Simulation summary

We ran r2SCAN+U on rhombohedral AlFeIn<sub>2</sub>O<sub>6</sub> in R3, No. 146 (at 600 K) and found that its cutoff frequency for 50% of the phonon heat transport in 100 nm grains is 83 cm⁻¹ and its cutoff frequency for 90% of the phonon heat transport in 100 nm grains is 168 cm⁻¹.